With PBE, we obtain for the (110) surface of zinc-blende HfC [F-43m] (14.3 Å film) a mean distance to the closest neighbouring atom of 2.152 Å, a slab thickness between the outermost nuclei of 12.38 Å and a shortest interatomic distance of 2.108 Å.

With PBEsol, we obtain for the (110) surface of L10 FePd [P4/mmm] (5.7 Å film) a mean distance to the closest neighbouring atom of 2.591 Å, a slab thickness between the outermost nuclei of 3.802 Å and a shortest interatomic distance of 2.558 Å.

With PBE+D3(BJ), we obtain for a sheet of CdI2-type Se2Sn (2 layers thick) a mean distance to the closest neighbouring atom of 2.730 Å, a height difference Δz between the highest and lowest atoms of 9.196 Å and a mean interlayer spacing ⟨d⟩ of 6.000 Å.

With PBE+D3(BJ), we obtain for a sheet of ordered InSe0.5S0.5 [P63mc] (1-layer) a mean distance to the closest neighbouring atom of 2.594 Å, a height difference Δz between the highest and lowest atoms of 5.284 Å and a lattice constant a of 3.936 Å.

With PBE, we obtain for a zinc-blende AlP(110) slab [F-43m] (5.8 Å thin film) a mean distance to the closest neighbouring atom of 2.353 Å, a slab thickness between the outermost nuclei of 4.258 Å and a shortest interatomic distance of 2.334 Å.

With PBE+D3(BJ), we obtain for a sheet of SeTeW [Pm] (2 layers thick) a mean distance to the closest neighbouring atom of 2.620 Å, a height difference Δz between the highest and lowest atoms of 10.91 Å and a mean interlayer spacing ⟨d⟩ of 6.650 Å.

Calculations on a (100) film of Co4Fe2Ni (film thickness ~10 Å, plane indexed on the ordered lattice, Ir replacing the outermost Co atoms) with PBEsol yield a mean distance to the closest neighbouring atom of 2.434 Å, a height difference Δz between the highest and lowest atoms of 9.386 Å and a shortest interatomic distance between a substituted site and the remainder of the film of 2.476 Å.

Calculations on the (11-20) surface of LiGaGe [P63mc] (6.3 Å film) with PBEsol yield a mean distance to the closest neighbouring atom of 2.602 Å, a slab thickness between the outermost nuclei of 4.692 Å and a shortest interatomic distance of 2.518 Å.

Calculations on a (110) film of LiPZn (ca. 8 Å thick, outermost lithium exchanged for mercury) with PBEsol yield a mean distance to the closest neighbouring atom of 2.467 Å, a height difference Δz between the highest and lowest atoms of 7.832 Å and a shortest interatomic distance between a substituted site and the remainder of the film of 2.751 Å.

Calculations on a sheet of ordered WSe1.5S0.5 [Cm] (2 layers thick) with PBE+D3(BJ) yield a mean distance to the closest neighbouring atom of 2.471 Å, a height difference Δz between the highest and lowest atoms of 9.820 Å and a mean interlayer spacing ⟨d⟩ of 6.365 Å.

With r2SCAN, we obtain for a Ge2Si2VW(110) slab [P4/mmm] (9.1 Å thin film) a mean distance to the closest neighbouring atom of 2.536 Å, a slab thickness between the outermost nuclei of 7.156 Å and a shortest interatomic distance of 2.384 Å.

Calculations on an InLiO2(110) slab [I41/amd] (4.6 Å thin film) with r2SCAN yield a mean distance to the closest neighbouring atom of 2.024 Å, a slab thickness between the outermost nuclei of 3.054 Å and a shortest interatomic distance of 1.965 Å.